Crystal  Space group  System  Theory  Remark  Result
non-crystalline In–Ga–Zn oxide with [In]:[Ga]:[Zn] = 2:1:2  -  O atom (bonded to 3 In and 1 Zn; 2.94 Å from the defect) at interstitial H (charge -1; as a hydroxyl; nearest metals In at 2.6 Å, Zn at 2.7 Å, In at 2.7 Å, In at 2.7 Å and In at 2.8 Å)  r²SCAN  not checked against measurements; a learned potential made the glass; it may ionize in a larger cell; metals trap two of the electrons, and in HSE06 such forms are almost never as stable as charge +1; includes a lasting rearrangement of the glass; without the cell's charged background, about 0.2 eV higher per unit of positive charge; with the core hole its sign may differ  O 1s XPS binding energy shift (initial-state approximation) referenced to the mean of all O sites in the defect-free film -0.42 eV; initial-state O 1s core-level binding energy shift relative to the same atom in the defect-free structure -0.08 eV
gas-phase reaction Ge(NMe2)2(OiPr)2 → Ge(NMe2)(OiPr)2 + NMe2  -  -  a collision-limit estimate on PBE0-D3(BJ)  not checked against measurements  log10 of the upper limit to the high-pressure-limit rate constant (s⁻¹) at 200 °C -11.7; log10 of the upper limit to the high-pressure-limit rate constant (s⁻¹) at 300 °C -6.0; log10 of the upper limit to the high-pressure-limit rate constant (s⁻¹) at 400 °C -2.0
an isolated pair of neutral Ni and I atoms  -  lowest electronic state found, relative to the separate atoms  scalar-relativistic r2SCAN  not checked against measurements  two-body interaction energy at 1.3 Å separation 37.51 eV; two-body interaction energy at 1.4 Å separation 22.90 eV; two-body interaction energy at 1.5 Å separation 13.46 eV; two-body interaction energy at 1.6 Å separation 7.312 eV; two-body interaction energy at 1.8 Å separation 0.696 eV; two-body interaction energy at 2 Å separation -1.981 eV
Ru(0001) (clean surface)  -  F atom (in F3W; bonded to W, and to Ru of the surface; one of 2 alike) of the adsorbed product of the step WF4* → WF3* + F* (earlier: WF6 dissociates at its bond to F, then the fragment gives F to the face), adsorbed at an areal density of 0.99/nm²  RPBE ΔSCF on r2SCAN+rVV10 geometries  its lab check passed, but had no case like this; the product may have lower forms  F 1s XPS peak position on a Fermi-referenced binding-energy scale calibrated with one measured line 684.11 eV
4H-carborundum  P6_3mc, hexagonal  Si_C, 4H polytype, charge +1, spin 1/2, on the quasi-cubic site of C, about C1 symmetry, nucleus: Si with 3 C at 1.87 to 1.88 Å and 1 Si at 2.16 Å, 2.16 Å from the atom with the most spin  HSE06  the isotropic part lacks core polarization  smallest-magnitude principal value of the ²⁹Si hyperfine tensor 9.91 MHz; intermediate-magnitude principal value of the ²⁹Si hyperfine tensor 10.3 MHz; ²⁹Si principal hyperfine coupling constant of largest magnitude 11.6 MHz
polar orthorhombic zirconium(IV) oxide  -  H_O, Wyckoff site 4a, neighbours Zr: 3, O: 1, mean distance 2.23 Å, each chemical potential equal to the energy per atom of the pure element  r2SCAN with HSE06 band edges  not checked against measurements  formation energy ΔEf with the Fermi level at the center of the bandgap 3.87 eV; thermodynamically stable charge state at EF = E_VBM + Eg/2 1 e
dissociation of adsorbed CNH into adsorbed CN and H on the Hf/N-terminated HfN(100) surface  -  -  rev-vdW-DF2  not checked against measurements; the program warned about an electronic state  ΔE_rxn (species adsorbed separately) -0.84 eV
regular Al-O bond near the interface of Al2O3 on GaN(0001)  -  1.6 Å into the amorphous Al2O3 from interface 1, the Ga face, (0001), of GaN against Al2O3, total charge 0, reaction: Al-O + H2O → Al-OH + H-O  r2SCAN + transition-state theory with a kT/h prefactor  one path at one site in one model; the bonds that change differ from those named; a higher saddle may be missing; more than one step, with one saddle converged; not checked against measurements  log10 kf (kf in s⁻¹, ZPE-corrected) at 125 °C -0.2; log10 kf (kf in s⁻¹, ZPE-corrected) at 400 °C 5.4; log10(k_reverse [s⁻¹]) at 125 °C, incl. ZPE 6.0; log10(k_reverse [s⁻¹]) at 400 °C, incl. ZPE 9.1